La4Ni3Ir [Pmm2]; r²SCAN; lightness (L*) 80; CIELAB a* (+ red, − green) -1; CIELAB b* 2; CIELAB chroma C* 3
SrPt2Zn2 [P4/nmm]; r²SCAN; lightness (L*) 82; CIELAB a* (+ red, − green) 1; CIELAB b* 7; CIELAB chroma C* 7
PrAsSe [P4/nmm]; r²SCAN; lightness (L*) 65; CIELAB a* (+ red, − green) 19; CIELAB b* 21; CIELAB chroma C* 28
Sc2RhZn3 [R-3m]; r²SCAN; lightness (L*) 78; CIELAB a* (+ red, − green) 1; CIELAB b* 8; CIELAB chroma C* 8
ZrNbSi [P4/nmm]; r²SCAN; lightness (L*) 77; CIELAB a* (+ red, − green) -1; CIELAB b* -2; CIELAB chroma C* 2
Sc3Ni4 [R-3]; r²SCAN; lightness (L*) 78; CIELAB a* (+ red, − green) 2; CIELAB b* 2; CIELAB chroma C* 3
Mg3PdPt2In3 [P-62m]; r²SCAN; lightness (L*) 89; CIELAB a* (+ red, − green) -4; CIELAB b* 15; CIELAB chroma C* 16
Sr3Pd2Ge4 [C2/m]; r²SCAN; lightness (L*) 72; CIELAB a* (+ red, − green) -4; CIELAB b* 2; CIELAB chroma C* 5
Ca2Ir4AlSi3 [P-4m2]; r²SCAN; lightness (L*) 77; CIELAB a* (+ red, − green) 3; CIELAB b* 2; CIELAB chroma C* 3
TiNiZnAl [F-43m]; r²SCAN; lightness (L*) 72; CIELAB a* (+ red, − green) 2; CIELAB b* -4; CIELAB chroma C* 4
PtAgZn2 [Fm-3m]; r²SCAN; lightness (L*) 92; CIELAB a* (+ red, − green) -2; CIELAB b* 28; CIELAB chroma C* 28
Ni2PtSi [P4/mmm]; r²SCAN; lightness (L*) 85; CIELAB a* (+ red, − green) 0.00; CIELAB b* 4; CIELAB chroma C* 4
FeCo6 [I4/mmm]; r²SCAN; lightness (L*) 75; CIELAB a* (+ red, − green) -2; CIELAB b* -5; CIELAB chroma C* 5
HfZrTa2Si2 [I4mm]; r²SCAN; lightness (L*) 78; CIELAB a* (+ red, − green) -2; CIELAB b* 3; CIELAB chroma C* 4
Ni2ZnIn2 [Immm]; r²SCAN; lightness (L*) 76; CIELAB a* (+ red, − green) 1; CIELAB b* 3; CIELAB chroma C* 4
BaRhGa4 [Pmma]; r²SCAN; lightness (L*) 77; CIELAB a* (+ red, − green) -1; CIELAB b* -1; CIELAB chroma C* 1